According to PBEsol, Ni₃₁Ge₅Si₇ [P321, #150] has a net magnetization of 0.00 μB/atom. At the HSE06 level, Ba₃In₂O₅Se [P4/mmm, #123] shows a calculated band gap of 1.47 eV. According to RPBE, the (010) face of TbNiCd [Cmcm, #63] has a DFT-RPBE adsorption energy E_ads of H of -0.02 eV, a RPBE Ead(CH₃) of 1.24 eV and a DFT-RPBE adsorption energy of atomic hydrogen minus that of CH₃ of -1.26 eV. According to r2SCAN, La₃Ni₄ [R3̄m, #166] has a V/N of 23.3 Å³ per atom.